{"formula": "Cd2ZnGaSbTe3", "sg": "Pmn21", "xc": "HSE", "theoretical Eg [eV]": 1.3}
{"formula": "BeHgSi₂As₄", "sg": "No. 82", "xc": "HSE06 with spin-orbit coupling", "theoretical Eg [eV]": 1.6}
{"formula": "H3P5O9", "sg": "P-1", "xc": "r²SCAN", "theoretical Eg [eV]": 4.4}
{"formula": "Cd3Zn7Cl16", "sg": "Pm", "xc": "DD-r2SCANH with spin-orbit coupling", "theoretical Eg [eV]": 4.3}
{"formula": "alpha-bismuth tantalate", "xc": "r²SCAN", "theoretical Eg [eV]": 3.5, "experimental value": "BiTaO4 (phase not stated): band gap 2.7 eV"}
{"formula": "Sr₁₅Cu₃₂MgO₃₂", "sg": "No. 115", "xc": "B3LYP", "theoretical Eg [eV]": 3.5}
{"formula": "SrZrN₂", "sg": "No. 166", "xc": "r2SCANh", "theoretical Eg [eV]": 1.2}
{"formula": "KLa₄P₃Te₂", "sg": "No. 166", "xc": "HSE", "theoretical Eg [eV]": 0.6}
{"formula": "Al₂SnO₅", "sg": "No. 63", "xc": "HSE", "theoretical Eg [eV]": 5.1}
{"formula": "B3S4I", "sg": "P3121", "xc": "r²SCAN", "theoretical Eg [eV]": 3.1}
{"formula": "TiSiO4", "sg": "Cmcm", "xc": "HSE", "theoretical Eg [eV]": 3.4}
{"formula": "Zr₄Ge₃As₄Te", "sg": "No. 25", "xc": "r²SCAN", "theoretical Eg [eV]": 0.0}
{"formula": "wurtzite BeTe", "sg": "P63mc", "xc": "HSE06 with spin-orbit coupling", "theoretical Eg [eV]": 2.6, "experimental value": "BeTe (zinc blende, F-43m): band gap 2.8 eV (300 K, indirect, optical reflection)"}
{"formula": "elpasolite Cs₂NaLaF₆", "xc": "HSE", "theoretical Eg [eV]": 8.8}
{"formula": "K6Li4Ba5Mg5H30", "sg": "R-3m", "xc": "r²SCAN", "theoretical Eg [eV]": 1.6}
{"formula": "GdCu₁₁(BO₄)(PO₄)₃", "sg": "No. 8", "xc": "HSE", "theoretical Eg [eV]": 2.1}